DFT results

electron-impact polar dissociation of Be(OH) gas to OH⁻ + Be⁺; ωB97M-V//ωB97X-D3(BJ) (remark: not checked against measurements); thermochemical threshold at 0 K: 11.78 eV
calcium- and silicon-codoped wurtzite AlN, with 8.33% and 8.33% of cation sites occupied, respectively, (0001) film, εxx = εyy = -2%, single SQS cell (Al40Ca4Si4N48), single ferroelectric domain; r2SCAN (remark: not checked against measurements); piezoelectric coefficient e33: 1.08 C/m2; piezoelectric coefficient e31: -0.61 C/m2; piezoelectric coefficient e15: -0.51 C/m2; thin-film piezoelectric stress constant e31,f (clamped): -0.93 C/m2
pristine W(110), reaction [C5H13O2Si]* + Hf(OtBu)4 → OtBu* + [C5H13O2Si]Hf(OtBu)3* (Hf(OtBu)4 = tetrakis(tert-butoxo)hafnium) at a full inhibitor layer of trimethoxy(propyl)silane (bound by Si(nPr)(OMe)3 → SiC5H13O2* + CH2O* + ½ H2; 2.0 per nm²), simulation cell cross-section 1.48 nm²; rev-vdW-DF2//r²SCAN+rVV10 (remark: not checked against measurements; from a constrained structure, not a true saddle); ΔETS (vs. separated reactants): 4.66 eV; transition-state energy relative to the adsorbed state: 5.56 eV
c-silicon, complex formed by substitutional aluminum and the carbon interstitial, charge state -1, Cs symmetry; RPBE at r²SCAN's lattice; average distance between the defect C and its 3 neighbouring Si atoms in a supercell of 64 lattice sites sampled at a single k-point: 1.793 angstrom
trifluoroacetylacetone (enol) adsorbed on amorphous HfO2 with 6.7 OH per nm², not dissociated, surface concentration 0.84E14 cm-2; r²SCAN+rVV10 (remark: one small patch, and a learned potential made the glass; at best metastable, as a reacted form is lower in r2SCAN+rVV10); surface deformation energy: 0.30 eV; adsorbate preparation energy: 0.55 eV; interaction energy of the strained adsorbate and surface in the distortion/interaction analysis: -2.17 eV; ΔEc,nl on adsorption (nonlocal dispersion term): -0.61 eV
ferroelectric lithium tantalate (space group R3c), gallium atom occupying a lithium lattice site; r²SCAN with HSE06 band edges (remark: a further charge may be stable); maximum stable charge state: 2 e; minimum stable charge state: 0.00 e
charge-compensated Gd-doped tetragonal Hf0.5Zr0.5O2 (P42/nmc) with Gd on 6.25% of cation sites and vacancies on 1.56% of O sites, σ = 0, single SQS configuration, Hf15Zr15Gd2O63; r²SCAN+rVV10 (remark: not checked against measurements; the tetragonal cell is distorted, and is tetragonal only on average; the cell is held, and may deform if free; the atoms moved further after the cell was relaxed, which leaves some stress); direction-averaged optical permittivity: 4.87
wurtzite aluminum nitride (space group P63mc), hydrogen interstitial, charge 0, spin 1/2, about C3v symmetry, nucleus: H with 3 Al at 1.97 Å and 3 N at 2.10 to 2.11 Å, part of the defect and with the most spin; DD-PBE0 on HSE06 geometries (remark: this charge is never the stable one); ¹H Fermi contact coupling: 1154 MHz; ¹H anisotropic hyperfine constant b (A∥ = a + 2b): 0.06 MHz; site spin magnetisation (Voronoi-cell integration): 0.540 electrons
O-covered Mo(110) (0.50 ML, threefold sites, 2×1), N atom (bonded to 2 H and N, and to Mo of the surface; one of 2 alike) of intact adsorbed N2H4, coverage 0.89 × 10¹⁴ cm⁻²; RPBE ΔSCF on r²SCAN+rVV10 geometries; EB(N 1s) (EF = 0, calibrated to one experimental line): 401.15 eV
gaseous CoBr2, name: cobalt dibromide; binary-encounter-Bethe (BEB) theory on Hartree-Fock orbitals with an ωB97M-V threshold (remark: not checked against measurements; Hartree-Fock's electronic state may differ from DFT's); Maxwellian electron-impact ionization rate coefficient at Te = 2 eV: 2.9e-16 m³/s; Maxwellian electron-impact ionization rate coefficient at Te = 3 eV: 2.6e-15 m³/s; Maxwellian electron-impact ionization rate coefficient at Te = 5 eV: 1.7e-14 m³/s; Maxwellian electron-impact ionization rate coefficient at Te = 10 eV: 8.3e-14 m³/s
gaseous BEtCl2⁺, doublet, cation of: dichloro(ethyl)borane; ωB97X-D3(BJ); energy of zero-point vibrations: 1.895 eV
ZnEt2 on the adsorbate-free Ir(111) surface, coverage 0.98 per nm², reacted: split into ZnC2H5 (on Ir) and C2H5 (on Ir), 1 Zn-C bond opened; r²SCAN+rVV10; Bader charge of the adsorbate, summed over its original atoms: 0.27 e; adsorbate-induced work-function shift, Δφ: -0.58 eV
initially bare monoclinic ZrO2(-111), after replacing 6.8 O per nm² by 2 Br each, 1.33 nm² cell; r²SCAN+rVV10 (remark: a rebuilt layer, which a real surface needn't reach; from a provisional projection); initial mean ICOHP of intact Zr–O backbonds, surface Zr later bonded to 1 added Br: -4.08 eV; ⟨ICOHP⟩ of intact Zr–O backbonds, after modification, surface Zr with 1 added Br: -4.30 eV
TiN (100), bare, reaction Mo(PhEt)2 → Mo(PhEt)* + PhEt* (Mo(PhEt)2 = bis(ethylbenzene)molybdenum) at a full inhibitor layer of aniline (bound by aniline → C6H6N* + ½ H2; 4.5 per nm²), less one molecule per cell,, simulation cell cross-section 1.78 nm²; r²SCAN+rVV10 (remark: not checked against measurements; from a constrained structure, not a true saddle); transition-state energy relative to the adsorbed state: 5.29 eV
Al0.75Sc0.25N:Si with compensating cation vacancies, layered hexagonal with the layers fixed flat, cation-site fractions 18.8% Si and 6.25% vacant, σ = 0, single SQS configuration, Al24Sc12Si9N48; HSE06 on r²SCAN+rVV10 geometries (remark: not checked against measurements); energy relative to the wurtzite-type (B4) structure: 126.0 meV per formula unit
a 4-atom Rh cluster on β-Si3N4(10-10) with 4.5 NH2 and 4.5 NH per nm², lowest form found, unreacted with the surface; rev-vdW-DF2 (remark: the same calculation in r2SCAN+rVV10 missed its lab check; may include a change of the surface itself; an atom lies within the surface); E_f/atom, referenced to the bulk metal: 2.38 eV; cluster binding energy per atom with respect to atoms in vacuum (> 0 if bound): 3.73 eV; energy to split into supported clusters of 2 and 2 atoms: 3.32 eV
GaN(0001) with H background coverage around the reaction site, reaction OH* + H* → O* + H2(g) (elimination from an adsorbed fragment; the group's H leaves with the other site's H) at two neighbouring top atoms (Ga-OH and Ga-H), 3/4 ML H, 1.05 nm² supercell; transition-state theory on RPBE//r²SCAN+rVV10 (remark: not checked against measurements; the surface rearranged as it relaxed); log10 of the rate constant in s⁻¹ at 700 °C: 4.9; log10 of the rate constant in s⁻¹ at 900 °C: 6.1; log10 of the rate constant in s⁻¹ at 1100 °C: 7.0
excess Li atom in non-crystalline Al2SiO5, total cell charge 0, mean over cells of the lowest-energy site; r2SCAN (remark: a learned potential made the glass; charge or spin leaves the guest in some cells); q_Bader(Li): 0.93 e; net spin magnetization: 1 Bohr magnetons
Mo substituted at the Ru position in non-crystalline Ru50Ti50, site-averaged; r2SCAN (remark: this method missed its lab check; a learned potential made the glass; sites were chosen for an easy hop of the host's atom); vacancy-assisted diffusion activation energy measured from the Ru self-diffusion value (difference of migration barriers, less the binding to the vacancy): -0.02 eV
Ta(NH3)Cl2 adsorbed on the N termination of epsilon-TaN(10-11); RPBE//rev-vdW-DF2 (remark: the same calculation in rev-vdW-DF2 missed its lab check); E_form using solid Ta and HCl, NH3 and H2 gases as references: -3.61 eV
an adlayer of CN on Co/Si-terminated CoSi(100), 1.17 nm² cell; RPBE//rev-vdW-DF2 (remark: not checked against measurements; the surface itself rearranges; at best metastable in rev-vdW-DF2); average formation energy per adsorbate at a coverage of 12.8 nm⁻², relative to gas-phase CH4, NH3 and H2: 3.73 eV
bare Ru(0001) surface, surface Ru atom (bonded to H and 9 Ru, and to 2 C of the adsorbate; 0.2 Å above the adsorbate-free surface's top heavy atom) beside the adsorbed product of the step Et* → CH2=CH2* + H* (earlier: Et is adsorbed alone), coverage 0.99 × 10¹⁴ cm⁻²; r²SCAN+rVV10 (remark: the product may have lower forms); d_Ru-H: 1.87 angstrom; minimum Ru–Ru bond length: 2.65 angstrom; longest Ru–Ru bond: 2.80 angstrom; substrate–adsorbate bond distance d(Ru–C): 2.18 angstrom
aqueous conversion of [Hf(CH3O3S)(OH)3(H2O)2] (distorted octahedral, singlet, ligand bound by 1 sulfuryl O) to [Hf(CH3O3S)(OH)3(H2O)3] (capped octahedral, singlet, ligand bound by 1 sulfuryl O), balanced by liquid water; ligand, in any protonation state: methanesulfonate; LC-ωPBE-D3(BJ)/SMD//B3LYP-D4 with no outer waters (remark: not checked against measurements); standard Gibbs energy change (ΔG°, 25 °C): 28.7 kJ mol⁻¹
gas-phase reaction Ir(acac)(C4H6) → Ir(acac) + butadiene, C4H6: butadiene, acac: acetylacetonato; a collision-limit estimate on r²SCAN-D4//PBE0-D3(BJ) (remark: not checked against measurements); upper bound on log10(k∞/s⁻¹) at 200 °C: -25.0; upper bound on log10(k∞/s⁻¹) at 300 °C: -17.1; upper bound on log10(k∞/s⁻¹) at 400 °C: -11.6
amorphous Al2O3 with 7.2 F atoms/nm², F atom (bonded to H, and to Al of the surface; donating an H bond to F) of intact adsorbed HF, coverage 0.90 × 10¹⁴ cm⁻²; r²SCAN on r²SCAN+rVV10 geometries (remark: one small patch, and a learned potential made the glass; the surface is metastable, as it has a lower form; at best metastable, as a reacted form is lower; a bond of the surface opens); atoms-in-molecules (AIM) charge on F in the ground state: -0.83 e; q_Bader(F) with the core hole (hole charge included): -0.02 e; Bader electrons gained by the adsorbate upon core-hole creation (overestimates the charge transfer): 0.17
AlF(ads) on RhAl(110) with Al/Rh termination; detailed balance with unit sticking on optB88-vdW//rev-vdW-DF2 (remark: the same calculation in rev-vdW-DF2 missed its lab check on binding energies); log₁₀ of the desorption rate coefficient in s⁻¹ at 200 °C: -13.4; log₁₀ of the desorption rate coefficient in s⁻¹ at 300 °C: -8.4; log₁₀ of the desorption rate coefficient in s⁻¹ at 400 °C: -4.9
vacant O site in amorphous In–Zn oxide (In:Zn = 5:1), 174-atom model no. 7; HISS (remark: a learned potential made the glass; not checked against measurements; corrected for the glass's own relaxation); depth of the thermodynamic transition level ε(+2/0) below the CBM, using the most stable site for each charge: -0.48 eV
AlH2(CH3)(ads) on NiAl(110) with Al/Ni termination; rev-vdW-DF2; r_max(Al–H), adsorbate-internal bonds: 1.86 angstrom
gas-phase dissociative ionization e⁻ + RhMe(CO)2 → Rh(CO)2 + CH3⁺ + 2 e⁻; CCSD(T)//ωB97X-D3(BJ) (remark: not checked against measurements); thermochemical threshold at 0 K: 12.16 eV
quartz (silica) (space group P3221), complex formed by a phosphorus atom occupying a silicon lattice site and the hydrogen interstitial, charge +1, spin 1/2, about C1 symmetry, nucleus: O with 1 P at 1.51 Å and 1 Si at 1.65 Å, 1.51 Å from the atom with the most spin; HSE06 (remark: this charge is never the stable one); isotropic ¹⁷O HFCC: -58.7 MHz; ¹⁷O anisotropic HFCC A_aniso (A∥ = A_iso + 2A_aniso): -18.6 MHz; ¹⁷O nuclear quadrupole coupling e²Qq/h: -7.44 MHz; EFG asymmetry parameter η: 0.16; site spin magnetisation (Voronoi-cell integration): 0.101 electrons; net s-electron spin within the atom's projector augmented-wave sphere: 0.007 electrons
the gas-phase ligand exchange AlCl3 + Si2H6 → AlHCl2 + SiH3SiH2Cl; ωB97X-D3(BJ); newly formed Al–H bond distance in product 1: 1.56 angstrom; Mayer bond order (MBO) of the newly formed Al–H bond in the first product: 0.96; net atomic charge of Al in the first product by Hirshfeld partitioning: 0.54 e; Si-Cl distance (new bond, second product): 2.06 angstrom; second-product Mayer bond order for the newly created Si–Cl bond: 1.11; Hirshfeld atomic charge of silicon at the reaction centre in the second product: 0.25 e
4H-silicon carbide, complex formed by the hydrogen interstitial and the oxygen interstitial, spin-1/2 defect in the 0 charge state, near-C1 symmetry, 4H host; r²SCAN on HSE06 geometries (remark: this charge is never the stable one); combined contribution of all carbon atoms to the net spin magnetisation: 0.29 electrons; combined contribution of all hydrogen atoms to the net spin magnetisation: 0.01 electrons; combined contribution of all oxygen atoms to the net spin magnetisation: 0.01 electrons; combined contribution of all silicon atoms to the net spin magnetisation: 0.69 electrons